rutile GeO<sub>2</sub> (P4<sub>2</sub>/mnm), point defect V<sub>Ge</sub>, charge 0, spin 1, about Cs symmetry, nucleus: O with 1 O at 1.23 Å and 2 Ge at 2.13 to 2.17 Å, 1.23 Å from the atom with the most spin
functional: HSE06
remark: a lower, rearranged state exists; the state is in doubt; the ground state is unsure
net p spin on the atom (in its PAW sphere): 0.383 electrons

gaseous GaBr3, name: gallium tribromide
functional: ωB97M-V without VV10//ωB97X-D3(BJ)
remark: not checked against measurements
mean static electronic polarizability: 13.8 Å³

amorphous SiOCN with 11% H (modelled as Si40O40N18C10H14), one Kr atom, at one cell's bottleneck, in a ring of 9 Si, 6 N and 3 O atoms, centred 1.64 Å from the nearest atom of the undisturbed glass, closest contact Kr to H 2.42 Å
functional: rev-vdW-DF2 on r2SCAN+rVV10 geometries
remark: not checked against measurements; the glass is a bond-switching model
barrier to permeation (highest point of the easiest path through the glass, relative to the free gas): 1.65 eV
barrier to diffusion (highest point of the easiest path through the glass, relative to the lowest site): 1.97 eV

Ru (P6<sub>3</sub>/mmc), isolated [10-10] nanowire with a diameter of 0.47 nm, made, 6 atoms per unit cell
functional: r²SCAN
share of the bulk's bonds lost in the ideal cut (bonds of up to 3.17 Å): 53 %
share of undercoordinated atoms in the ideal cut: 100 %

[Sn(C<sub>6</sub>H<sub>5</sub>O<sub>7</sub>)(H<sub>2</sub>O)]⁻ in aqueous solution, distorted seesaw, singlet, ligand bound by 1 alcohol O and 2 carboxyl O, protonated at carboxyl O; ligand, in any protonation state: citrate
functional: ωB97M-V/SMD//B3LYP-D4 with no outer waters
Wiberg bond order from Sn to the ligand's alcohol O: 0.50
lowest Wiberg bond order from Sn to the ligand's carboxyl O: 0.37
highest Wiberg bond order from Sn to the ligand's carboxyl O: 0.41
Wiberg bond order from Sn to water: 0.14

F-for-O substitution in amorphous In-Ga oxide with 1 In to every 2 Ga, O site, original bond lengths 1.78 Å (Ga), 2.05 Å (In), 2.12 Å (In)
functional: HISS
remark: a learned potential made the glass; not checked against measurements; one site in one model; includes a lasting rearrangement of the glass
transition level below conduction band (+1/-1): 0.08 eV

wurtzite AlN with 4.17% Ca on the cation sublattice and 4.17% O on the anion sublattice, no applied stress, one quasirandom Al<sub>46</sub>Ca<sub>2</sub>N<sub>46</sub>O<sub>2</sub> supercell, lowest-energy route found for polarity inversion of 48 f.u., path unconstrained
functional: r²SCAN
remark: not checked against measurements
switching barrier: 79.4 meV per formula unit

an isolated pair of neutral Ag and Tl atoms, lowest electronic state found, head-on collision, by centre-of-mass energy
functional: scalar-relativistic PBE0
remark: not checked against measurements
distance of closest approach (at 300 eV): 1.015 Å
distance of closest approach (at 1000 eV): 0.759 Å
distance of closest approach (at 3000 eV): 0.558 Å